Computed values

Within r2SCAN, BaPt3Al2 in P6/mmm is found to have a mass density of 11.30 g cm⁻³, an energy above the convex hull of competing phases of 5 meV per atom, an atomisation energy per atom of 5.41 eV atom⁻¹ and a DOS(EF) of 0.36 per eV per atom.
HgMo₂Te₄ in No. 164 was studied in r2SCAN+rVV10, where its mass density equals 8.12 g cm⁻³, its energy above the convex hull of competing phases equals 19 meV per atom and its atomisation energy per atom equals 3.50 eV atom⁻¹.
Within r2SCAN, ZrTi₂C₂ in No. 166 is found to have a mass density of 5.21 g cm⁻³, an energy above the convex hull of competing phases of 96 meV per atom, an atomisation energy per atom of 6.86 eV atom⁻¹ and a DOS(EF) of 0.58 per eV per atom.
ScGe₄Te₂ in No. 164 was studied in r2SCAN, where its mass density equals 5.20 g cm⁻³, its energy above the convex hull of competing phases equals 45 meV per atom, its atomisation energy per atom equals 3.92 eV atom⁻¹ and its DOS(EF) equals 0.10 per eV per atom.